| Crystal | Space group | Method | Remark | Result |
|---|---|---|---|---|
| UPtSn | P-62m | optB86b-vdW | doubtful: it includes the strain energy of another functional's geometry | ΔHf -0.46 eV atom⁻¹ |
| CF4 | Cmc21 | optB88-vdW | - | conduction-band effective mass 1.73 m_0 |
| Mn2Rh3Ge | P63/mmc | DFT-r2SCAN | not the ground state | theoretical VBM–CBM gap 0.00 eV |
| CO2 | P42/mnm | LAK | - | conduction-band effective mass 0.67 m_0 |